Simulation summary

N on C's site near the interface of nitrided SiO2 on the polar faces of 4H-SiC, 1.4 Å deep on the 4H-SiC side of interface 1, nitrided SiO2/Si-face 4H-SiC(0001)
functional: HSE06
remark: one site in one model; a metastable level; this method missed its lab check
thermodynamic charge-state transition energy (0/-1) measured from the valence band top of 4H-SiC: 2.87 eV

an O dangling bond (backed by two Al) with added H near the interface of amorphous Al2O3 on monolayer MoS2, 1.3 Å into the amorphous Al2O3 from interface 1
functional: r2SCAN+rVV10
remark: one site in one model; the defect moves or rebonds away from this site; a lower structure may be missing; not checked against measurements
ΔE_rxn for passivation against H2 molecules at a mid-gap EF of monolayer MoS2 (negative exothermic): -1.88 eV

bare Pt(111) slab, C atom (in CO; bonded to O, and to Pt of the surface) of reacted Mo(CO)6 (split into C5MoO5 (on Pt) and CO (on Pt)), surface coverage 0.94 nm⁻²
functional: r2SCAN ΔSCF on r2SCAN+rVV10 geometries
remark: not checked against measurements; other products may be lower
C 1s core-level shift (work function of the adsorbate-free surface added) with respect to C bound to O and Mo in gaseous molybdenum hexacarbonyl: -0.97 eV
initial-state part of the C 1s shift (relative to C bonded to O and Mo in gaseous hexacarbonylmolybdenum, after adding the adsorbate-free surface's work function): 1.36 eV
final-state (screening) part of the C 1s shift (relative to C bonded to O and Mo in gaseous hexacarbonylmolybdenum, after adding the adsorbate-free surface's work function): -2.33 eV

antipolar o-HfO2 (Pbca) with 6.25% of cation sites occupied by Ba and 6.25% by W, zero external stress, random alloy modelled by one Hf28Ba2W2O64 SQS
functional: LDA
remark: not checked against measurements
energy difference from the polar Pca2_1 phase, E − E(Pca2_1): -15.0 meV per formula unit